compound; case; functional; remark; μ_spin(q = +1) [μ_B]
monoclinic hafnium oxide; Sc-on-Hf substitution; HSE06; the host may rearrange around Sc_Hf(+1); 2